DFT results

Crystal	Symmetry	System	Functional	Remark	Result
KLiIrBr6	#163	193Ir Mössbauer spectroscopy	r2SCAN+rVV10	-	Mössbauer quadrupole splitting of iridium -4.06 mm/s; principal component of the electric field gradient at the iridium site -26.3 ×10²¹ V/m²; η_Q(Ir) 0.08
TiVCoAl	F-43m	-	r2SCAN meta-GGA	-	magnon bandwidth 319 meV
Pb2Ti3O8	C2/m	interstitial Ti, in the growth that favours it most	r2SCAN+rVV10 with HSE06 band edges	further charges may be stable	defect formation enthalpy with the Fermi energy at midgap 0.11 eV
La4NiPt	#11	-	r2SCAN meta-GGA	-	E_f -0.53 eV per atom